DFT results

Q: What does ωB97X-D3(BJ) give for the protonolysis reaction CoCl2(g) + H2O2(g) → Co(OOH)Cl(g) + HCl(g)?
A: The Co-O bond length in the first product (bond formed by the reaction) is 1.81 Å, the Co–O Mayer bond order in the first product (new bond) is 1.10, the net atomic charge of Co in the first product by Hirshfeld partitioning is 0.46 e, the r_H–Cl (new bond in product 2) is 1.28 Å and the Mayer bond order between the newly bonded H and Cl atoms in the second product is 0.99.